Computed values

* half-Heusler MgPtSb, +1% biaxial strain in the (110) plane, other dimensions held: HSE06 (remark: without LO-TO splitting) highest phonon wavenumber at q = 0 (without LO–TO splitting) 233 cm^-1
* monoclinic ordered PbS0.25Se0.5Te0.25 (P2/m): SevenNet-0 (machine-learned potential) E_form -0.5 eV per atom
* tetragonal Ba2BiCs2Sb (P-4m2): PBEsol (remark: doubtful) harmonic mean of the directional hole effective masses 0.884 m0
* monoclinic BaBi2O2S3Sr (Cm): r²SCAN theoretical min. direct gap 1.944 eV
* Nb6RhAu (Pm-3): HSE03 volume per atom 17 Å³/atom
* LaPtPdIn (R3m): LAK average DOS within approximately ±0.2 eV of the Fermi level 0.509 states/eV per atom, average band velocity magnitude at E_F 5.606 10⁵ m/s
* rhombohedral Br6CuHfLi (R3), +2.25% shear strain between [1-100] and [0001]: optB88-vdW total energy per atom referenced to zero strain 0.418 meV atom⁻¹, shearing stress (τ) 0.130 GPa
* tetragonal ordered Rb2S0.5Se0.5 (P4/mmm): TM E_form -1.1 eV per atom
* orthorhombic Al2Mg5Ti (C222): PBEsol volume per atom 20 Å³/atom
* tetragonal barium tungstate, +3% biaxial strain in the (001) plane: PET-OMat-S (machine-learned potential) total energy per atom referenced to zero strain 8.789 meV atom⁻¹, avg. in-plane stress (+ = tension) 2.482 GPa
* tetragonal BMgN2Na (I-4m2): BLYP volume per atom 15 Å³/atom
* tetragonal Al5CuPt4 (P4/m): PBEsol E_form -0.8 eV per atom